r²SCAN predicts that a palladium-for-silicon substitution in dihafnium silicide (I4/mcm) (sublattice concentration 1/8) has a N(E) within ~0.4 eV of EF of 0.581 states/eV per atom.
r²SCAN predicts that a sodium-for-tantalum substitution in alpha-tantalum hemicarbide (sublattice concentration 1/18) has a lattice parameter a of 3.118 Å, a c lattice constant of 4.953 Å, a ⟨dNN⟩ (dopant site, 3-fold coordination) of 2.350 Å and an atomic volume change ΔΩ/Ω0 of 0.767 %.
r2SCAN+SOC gives an yttrium-for-strontium substitution in tetragonal SrCuO2 (sublattice concentration 1/8) a N(E) within ~0.4 eV of EF of 0.168 states/eV per atom.
r²SCAN predicts that a neutral tin-on-iridium antisite (site 2 of 3) in Ca2Ir4Ga3Sn (P-4m2) (30-atom supercell) has a mean radial shift ⟨Δr⟩ of the defect's first neighbours (negative if inward) of 0.193 Å and a maximum host-atom displacement of 0.200 Å.
r²SCAN predicts that LaO3 (Cmcm) has a lattice parameter a of 4.077 Å, a b lattice parameter of 12.55 Å, a c lattice constant of 4.198 Å, a theoretical density of 5.780 g/cm^3, an avg. NN distance rNN of 1.827 Å and a closest atom–atom distance of 1.318 Å.
r²SCAN gives the MnAu2Zn (1 1 0) surface (Fm-3m) (8.9 Å slab) a work function φ of 4.58 eV.
SevenNet-l3i5 (machine-learned potential) predicts that In5Sn (R32) (remark: doubtful: it relaxed to a cell whose proportions differ from the given one's by over 8%) has a formation enthalpy of 0.01 eV/atom.
TM predicts that the ScRu4Sn6 (0 0 1) surface (I-42m) (14.6 Å slab) (remark: doubtful: it includes the strain energy of another functional's geometry) has a γ_surf of 1.73 J m-2.
r²SCAN predicts that Ga2Al2P3As (Pm) has a calculated largest Eg near the Fermi energy of 1.709 eV and a calculated highest occupied to lowest unoccupied eigenvalue gap of 1.709 eV.
r²SCAN predicts that a neutral vacancy on the titanium sublattice in TiMo2Si2C5 (R3m) (40-atom supercell) has a mean radial shift ⟨Δr⟩ of the defect's first neighbours (negative if inward) of 0.053 Å and a maximum host-atom displacement of 0.111 Å.
MACE-MPA-0 (machine-learned potential) gives the (10-11) surface of TiCo6Si6 (P6/mmm) (3.6 Å film) a γ_surf of 1.86 J m-2.
r2SCAN+D3(BJ)-ATM gives the InGaAs2 (1 0 0) surface (P-4m2) (14.5 Å slab) an E_vac − E_CBM of 4.13 eV.
HSE06 predicts that the VWTaC3 (11-20) surface (P3m1) (9.2 Å slab) has a calculated bandgap energy of 0.00 eV.
HSE06 predicts that a zinc-for-gallium substitution in In3GaP3As (Amm2) (sublattice concentration 1/4) (remark: doubtful: it includes the strain energy of another functional's geometry) has a ΔE_sub of 1.19 eV.
r2SCAN-L predicts that a cadmium-for-tungsten substitution in wolframite-type magnesium tungstate (sublattice concentration 1/4) has a M_tot per cell of 4 μ_B and a maximum local spin moment of 0.797 μ_B.
r²SCAN gives the rock-salt strontium polonide (0 0 1) surface (13.5 Å slab) an E_vac − E_CBM of 2.44 eV.
r2SCAN+D3(BJ) gives ZrIBr2 (Ama2) a lattice parameter a of 6.301 Å, a b lattice parameter of 6.856 Å and a c lattice constant of 12.50 Å.
PBEsol gives the Sr6Pt2Au (11-20) surface (P-31m) (7.4 Å slab) a calculated bandgap energy of 0.00 eV.
r²SCAN gives MgTi2Rh3 (P4/mmm) a N(E) within ~0.4 eV of EF of 0.739 states/eV per atom.
PET-OMat-S (machine-learned potential) gives Ni5In3Sn2 (Cmcm) (remark: without LO-TO splitting) a maximum zone-center phonon frequency (no LO-TO splitting) of 229 cm-1.
r2SCAN+D3(BJ) gives Ag substituting for Ta in Ba4Ta2O9 (P63/m) (1 in 4) a ΔE_sub of 12.81 eV.
PBEsol predicts that an atomically thin sheet of InSbTe2 (remark: doubtful) has a N(E) within ~0.4 eV of EF of 0.311 states/eV per atom.
HSEsol+SOC predicts that the (100) surface of CsRbBr2F2 (I4mm) (4.2 Å film) has a calculated direct gap Eg,dir of 3.749 eV.
AM05 gives a neutral tin-on-nickel antisite in Ni3InSnSe2 (R-3m) (pure-element reservoirs, 28-atom supercell) (remark: doubtful: it includes the strain energy of another functional's geometry) a ΔEf of 1.96 eV.
HSE06 gives a chlorine-for-tellurium substitution in ScTeS (Cmcm) (sublattice concentration 1/12) a N(E) within ~0.4 eV of EF of 0.146 states/eV per atom.
r²SCAN gives Sc3Hf2ZrIr6 (Cmmm) a calculated bandgap energy of 0.00 eV.
rVV10 predicts that an atomically thin sheet of CaMgSbI (R-3m) (1-layer) has an E_vac − E_CBM of 3.72 eV.
BEEF-vdW gives a selenium-for-tellurium substitution in Zr3Te2 (I4/mmm) (sublattice concentration 1/10) a N(E) within ~0.4 eV of EF of 0.755 states/eV per atom.
r²SCAN predicts that Au4AgCu2Sn5 (P3m1) has a lattice parameter a of 4.250 Å and a c lattice constant of 16.13 Å.
PBEsol predicts that a slab model of the (10-10) surface of Mn2Fe3Al4 (approximately 14 Å thick, indexed in the ordered unit cell, with Si on the outermost Al sites) has a work function φ of 4.37 eV.
r2SCAN+D3(BJ)-ATM+SOC predicts that a neutral Sb vacancy (site 1 of 2) in Ga7P3As2Sb2 (P1) (28-atom cell, from the pure elements) (remark: doubtful: it includes the strain energy of another functional's geometry) has a ΔEf of 3.23 eV.
LDA predicts that a rhodium-for-silicon substitution in Hf3Si2 (P4/mbm) (sublattice concentration 1/12) has a N(E) within ~0.4 eV of EF of 0.724 states/eV per atom.